Calculated properties

Na8SO3 [Pm-3m, no. 221] was studied in PBEsol (remark: doubtful), where its hole mass (harmonic mean over directions) equals 3.851 m_e.
Within PBEsol+D3, cristobalite-type boron phosphate [I-4, no. 82] (+2% biaxial strain in the (100) plane) is found to have a hole mass (harmonic mean over directions) of 4.029 m_e, an energy relative to the unstrained cell of 5.337 meV/atom and a mean in-plane stress, positive in tension of 4.215 GPa.
α-boron [R-3m, no. 166] (-0.8% biaxial strain in the (10-10) plane) was studied in PBEsol, where its hole mass (harmonic mean over directions) equals 0.277 m_e, its energy relative to the unstrained cell equals 1.702 meV/atom and its mean in-plane stress, positive in tension equals -4.654 GPa. In the lab, unstrained B (β-rhombohedral, R-3m) shows a hole mass of 1.8 m_e.
Within RPBE, CaF2 (calcium fluoride) [Fm-3m, no. 225] is found to have a hole mass (harmonic mean over directions) of 2.161 m_e.
zinc-blende GaP [F-43m] was studied in PW91, where its hole mass (harmonic mean over directions) equals 0.205 m_e. When it is measured, the hole mass is 0.5 m_e (zincblende, 300 K).
RbN3 (rubidium azide) [R-3m, no. 166] was studied in r2SCAN (remark: doubtful), where its hole mass (harmonic mean over directions) equals 2.369 m_e.
Within mBJ, NaNCO [R3m] (-1.5% biaxial strain in the (0001) plane) is found to have a hole mass (harmonic mean over directions) of 3.016 m_e.
calcite calcium carbonate was studied in PBE+D3, where its hole mass (harmonic mean over directions) equals 2.485 m_e.
BN [F-43m] (at 4 GPa) was studied in LDA, where its hole mass (harmonic mean over directions) equals 0.523 m_e.
Within MS2, ZnMgTe2 [P-4m2, no. 115] (+0.5% biaxial strain in the (001) plane) is found to have a hole mass (harmonic mean over directions) of 0.327 m_e.
Within PBEsol, Ruddlesden-Popper strontium orthotitanate (-1% biaxial strain in the (001) plane) is found to have a hole mass (harmonic mean over directions) of 1.403 m_e, an energy relative to the unstrained cell of 2.605 meV/atom and a mean in-plane stress, positive in tension of -2.923 GPa.
antifluorite lithium selenide [Fm-3m, no. 225] was studied in PBEsol, where its hole mass (harmonic mean over directions) equals 0.563 m_e.
zinc-blende ZnSe [F-43m] (at 1.5 GPa) was studied in GLLB-SC, where its hole mass (harmonic mean over directions) equals 0.277 m_e. As measured, ZnSe (zincblende, F-43m) at ambient pressure has a hole mass of 0.6 m_e (300 K).
antifluorite rubidium selenide [Fm-3m, no. 225] was studied in PBE (remark: doubtful), where its hole mass (harmonic mean over directions) equals 2.613 m_e.
Within PBEsol+D3, zinc blende aluminum arsenide (-3.6% uniaxial strain along [110], other dimensions held) is found to have a hole mass (harmonic mean over directions) of 0.244 m_e.
zinc-blende BP [F-43m] (+2.4% biaxial strain in the (001) plane) was studied in LDA, where its hole mass (harmonic mean over directions) equals 0.266 m_e.
Within PBEsol, Li2ZrN2 (lithium zirconium nitride) [P-3m1, no. 164] is found to have a hole mass (harmonic mean over directions) of 0.496 m_e, a shear modulus (Hill average) of 119.6 GPa, a Young's modulus (Hill average) of 279.2 GPa, an elastic constant C11 of 366.6 GPa and an elastic constant C12 of 68.40 GPa.
ZB indium(III) phosphide (+2.4% uniaxial strain along [110], other dimensions held) was studied in PBE+D3, where its hole mass (harmonic mean over directions) equals 0.105 m_e. Measurements on unstrained InP (F-43m) find a hole mass of 0.56 m_e (300 K).
Within PBEsol, LiKTe [P4/nmm, no. 129] (at 1 GPa) (remark: doubtful) is found to have a hole mass (harmonic mean over directions) of 0.598 m_e.
Within PBEsol, cubic BAs [F-43m] (+3% biaxial strain in the (001) plane) is found to have a hole mass (harmonic mean over directions) of 0.211 m_e, an energy relative to the unstrained cell of 21.67 meV/atom and a mean in-plane stress, positive in tension of 8.395 GPa.
Within LDA, AlGa2ScN4 [P-42m, no. 111] is found to have a hole mass (harmonic mean over directions) of 1.587 m_e.
Al4PAs3 [I-42m, no. 121] was studied in r2SCAN+D3(BJ), where its hole mass (harmonic mean over directions) equals 0.293 m_e.
Within r2SCAN+D3(BJ), rock-salt BaS [Fm-3m] is found to have a hole mass (harmonic mean over directions) of 0.589 m_e.
K2Te [Fm-3m] (+1% biaxial strain in the (001) plane) was studied in r2SCAN (remark: doubtful), where its hole mass (harmonic mean over directions) equals 2.598 m_e.
Within PBEsol, PdK2C2 [P-3m1, no. 164] (+1% uniaxial strain along [0001]) (remark: doubtful) is found to have a hole mass (harmonic mean over directions) of 0.776 m_e.
GaSc2N3 [I4/mmm, no. 139] was studied in rev-vdW-DF2, where its hole mass (harmonic mean over directions) equals 0.347 m_e.
Within LDA, B2NP [P-4m2] is found to have a hole mass (harmonic mean over directions) of 0.255 m_e, a shear modulus (Hill average) of 222.6 GPa, a Young's modulus (Hill average) of 508.5 GPa, an elastic constant C11 of 533.1 GPa and an elastic constant C12 of 35.02 GPa.
Within LDA, CaMg2Sb2 [P-3m1] is found to have a hole mass (harmonic mean over directions) of 0.208 m_e.
AlGaN2 [R3m, no. 160] (+1.6% biaxial strain in the (0001) plane, other dimensions held) was studied in r2SCAN, where its hole mass (harmonic mean over directions) equals 0.498 m_e, its energy relative to the unstrained cell equals 8.640 meV/atom and its mean in-plane stress, positive in tension equals 7.914 GPa.
Within PBEsol+D3(BJ), cubic potassium bismuthide [Fm-3m, no. 225] (on the lattice of K3Sb) is found to have a hole mass (harmonic mean over directions) of 0.206 m_e.
Li4H3Cl [Pm-3m, no. 221] was studied in PBE+D3(BJ) (remark: doubtful), where its hole mass (harmonic mean over directions) equals 1.441 m_e.
Within PBEsol+D3(BJ), AlInPAs [Pmm2, no. 25] (-1.5% biaxial strain in the (001) plane) is found to have a hole mass (harmonic mean over directions) of 0.177 m_e.